First-principles data

Formula; Case; Method; Nearest-neighbor distance from the molecule's O to surface W [Å]; Nearest-neighbor distance from the molecule's C to surface W [Å]; Maximum relative elongation of the molecule's C–O bonds on adsorption [%]; net Bader charge on the adsorbed molecule [e]
pristine W(110); butanal adsorbed, 1.13 nm² cell; r²SCAN+rVV10; 2.07; 2.24; 20; -1.05